{"formula": "BaMnPF", "sg": "#129", "xc": "r²SCAN+rVV10", "magnetization M [Bohr magnetons per atom]": 1.2}
{"formula": "baddeleyite-type TiO2", "sg": "P21/c", "xc": "HSE06", "calculated lowest direct bandgap [eV]": 3.926, "observed": "TiO2 (anatase, I41/amd): smallest direct gap 3.5 eV"}